PBEsol predicts that neutral interstitial Cu (Cu_i) in CuHfSb3Ti (Pmm2, #25) (supercell of 24 atoms) has a maximum displacement of a host atom from its unrelaxed position of 0.261 angstrom.
PET-MAD-S 1.6 (machine-learned potential) predicts that In3Ga2P3As2 (Cm) has a lowest optical phonon frequency at Γ (imaginary shown as negative) of 53.69 cm^-1.
r2SCAN gives Pb2Bi2Fe2ZrTiO12 (C2) (remark: not the ground state; doubtful: the cell and its end members may not have kept one structure) an alloy formation enthalpy from the Imm2 parent compounds PbBiFeTiO6 and PbBiFeZrO6 of -1.102 meV atom⁻¹.
HSE06@PBE gives a neutral vacant N site (VN) (next to 1 Ge and 2 Si) in GeN8Si5 (I-4, #82) (supercell of 28 atoms) a calculated widest band gap in the vicinity of the Fermi level of 1.725 eV, a calculated E_LUMO − E_HOMO of 1.024 eV, a cell spin magnetic moment of 1 μB and a maximum atom-resolved spin moment of 0.165 μB.